GeSi3 (No. 115), H-for-Ge substitution (HGe), an ordered alloy | DD-RSH-CAM (remark: a further charge may be stable; this method missed its lab check) | upper limit of the stable charge-state range: 0.00 e | lower limit of the stable charge states: -1 e
Si (No. 227), N interstitial at the 90° Shockley partial dislocation, Burgers vector 1/6⟨112⟩, line along ⟨110⟩, glide plane (111), core structure: glide set, with the single-period reconstruction, one defect per 15.4 Å of line | HSE06 on r²SCAN geometries (remark: the same calculation in r2SCAN missed its lab check) | defect–dislocation interaction energy, attraction counted as positive, Fermi energy 0.1 eV above the valence band edge: 1.90 eV | defect–dislocation interaction energy, attraction counted as positive, Fermi energy 0.98 eV above the valence band edge: 2.47 eV
reaction Rh(EtCp)(CO)2* → Rh(cyclo[C(CHCH3)CHCHCHCH])(CO)2* + H* on Rh(111) | harmonic transition-state theory on optB88-vdW//rev-vdW-DF2 (remark: the same calculation in rev-vdW-DF2 missed its lab check on barriers; it probably has a faster way to split) | log₁₀ of the forward rate constant kf (s⁻¹) at 200 °C: 8.0 | log₁₀ of the forward rate constant kf (s⁻¹) at 300 °C: 8.9 | log₁₀ of the forward rate constant kf (s⁻¹) at 400 °C: 9.5 | base-10 logarithm of the reactive sticking coefficient at 300 °C: 0.0
adsorbate-free Cu(111), Cl atom (bonded to Mo, and to 2 Cu of the surface; one of 2 alike) of intact adsorbed MoCl5, coverage 1.14 per nm² | r²SCAN on r²SCAN+rVV10 geometries | ground-state Bader charge of Cl: -0.55 e
gaseous RhF4 | PBE0-D3(BJ) | static dipole moment: 0.00 D | HOMO energy: -10.60 eV | computed HOMO-LUMO gap: 4.02 eV | vibrational energy at 0 K: 22.9 kJ/mol | standard molar entropy at 298 K: 330 J/(mol K)
ZnO, Rh-for-Zn substitution (RhZn) | r²SCAN with HSE06 band edges | zero-phonon line for hole capture in charge state 0: 1.41 eV | Franck-Condon shift dFC for capture of a hole by a center of charge 0: 0.68 eV | average phonon energy for hole capture in charge state 0: 39 meV | lower bound on the Huang–Rhys factor S for hole capture in charge state 0: 17.3 | ΔEb (classical, nonradiative hole capture, q = 0): 0.20 eV | PL FWHM (300 K, hole capture, initial charge 0): 0.48 eV
adsorbate-free Ru(0001), Ti atom (in I3Ti; bonded to 3 I, and to 3 Ru of the surface) of reacted TiI4 (split into I3Ti (on Ru) and I (on Ru)), coverage 0.99 per nm² | r²SCAN on r²SCAN+rVV10 geometries (remark: other products may be lower) | ground-state Bader charge of Ti: 1.26 e | Bader atomic charge q(Ti) in the core-hole final state, hole charge counted: 0.91 e | number of electrons gained by the adsorbate on core-hole formation from Bader analysis, which overestimates the charge transfer: 1.25
sinoite (Si2N2O), O vacancy defect (VO), charge 0 | DFT (r2SCAN) (remark: the vacancy's electrons may be shared out unevenly) | avg. Bader charge (2 Si sites, 1.4 Å from defect center): 2.30 e | avg. Bader charge (2 N sites, 2.5 Å from defect center): -2.30 e | avg. Bader charge (4 N sites, 2.7 Å from defect center): -2.30 e | avg. Bader charge (2 Si sites, 3.4 Å from defect center): 3.12 e | avg. Bader charge (2 O sites, 3.4 Å from defect center): -1.64 e | Bader atomic charge at a single N site (distance to defect centre: 3.5 Å): -2.31 e
insertion channel of the gas-phase SiCl2 + ZrCl4 reaction leading to Zr(SiCl3)Cl3 | collision-limit rate theory on r²SCAN-D4//ωB97X-D3(BJ) (remark: the same calculation in ωB97M-V missed its lab check on rates; no saddle was found, and the real rate may be far lower; may be far slower at low pressure; the bond is only partly broken in the product) | base-10 logarithm of an upper limit to the limiting high-pressure rate constant k∞ in cm³ molecule⁻¹ s⁻¹ at 100 °C: -9.6 | base-10 logarithm of an upper limit to the limiting high-pressure rate constant k∞ in cm³ molecule⁻¹ s⁻¹ at 200 °C: -9.6 | base-10 logarithm of an upper limit to the limiting high-pressure rate constant k∞ in cm³ molecule⁻¹ s⁻¹ at 300 °C: -9.8 | base-10 logarithm of an upper limit to the limiting high-pressure rate constant k∞ in cm³ molecule⁻¹ s⁻¹ at 400 °C: -10.3
InGaZnO4 (No. 10), Zn–Ga defect pair (ZnGa–GaZn), Ga and Zn ordered in rows, charge +1, spin 1/2, about C1 symmetry, nucleus: O with 1 Zn at 1.97 Å and 3 In at 2.17 to 2.19 Å, 2.92 Å from the atom with the most spin | r²SCAN on HSE06 geometries (remark: in a test radical the isotropic part was over 25% off the all-electron value) | a_iso(¹⁷O): -6.96 MHz | electron–nuclear dipolar coupling constant T for ¹⁷O (A∥ = A_iso + 2T): -6.70 MHz
ZnTe (No. 216), shear displacement of 1/2[1-10] across the (111) slip plane, in the shuffle set, under 3% compressive strain along the plane's normal, counting the work against that constant stress | LDA on r²SCAN geometries (remark: not checked against measurements) | γus (normal relaxation only): 766 mJ/m²
gas-phase dissociative electron attachment e⁻ + CF3OCF=CF2 → CF2CFO⁻ + CF3, parent molecule: perfluoro(methyl vinyl ether) | r²SCAN-D4//ωB97X-D3(BJ) (remark: not checked against measurements) | 0 K thermochemical threshold energy: 0.07 eV
gas-phase reaction Ti(SiCl3)Cl3 → TiCl3 + SiCl3 | CCSD(T)//PBE0-D3(BJ) (remark: not checked against measurements) | bond dissociation energy at 298 K (as an enthalpy): 180.3 kJ/mol
a-SiO2 in the dried state (surface concentration of free OH: 1.4/nm²) with Si sites that are strained and exposed, reaction PH3 → PH2* + H* (with the H going to the surface's O, opening one of the surface's Si-O bonds), 1.45 nm² cell | r²SCAN+rVV10 (remark: one patch of a glass that a learned potential made; the slab has a lower form) | H–O separation at the saddle point for the bond that forms: 1.61 angstrom | P–Si separation at the saddle point for the bond that forms: 2.25 angstrom | P–H separation at the saddle point for the bond that breaks: 1.45 angstrom | O–Si separation at the saddle point for the bond that breaks: 2.79 angstrom | lower bound for the imaginary normal-mode frequency of the first-order saddle point: 866 cm^-1 | zero-point energy of the transition state less that of the separated reactants: 0.04 eV
Mg2Cu3Si (P63/mmc) | r²SCAN + Boltzmann transport (remark: this method missed its lab check) | electrical resistivity due to phonon scattering at 373 K, current along a: 13.2 μΩ cm | phonon-limited electrical resistivity along c at 373 K: 5.74 μΩ cm | direction-averaged phonon-limited resistivity at 373 K: 9.20 μΩ cm
electron-induced dipolar dissociation of gaseous TaF3(OH) into TaF3⁺ and OH⁻ | r²SCAN-D4//ωB97X-D3(BJ) (remark: not checked against measurements) | 0 K thermochemical threshold energy: 11.29 eV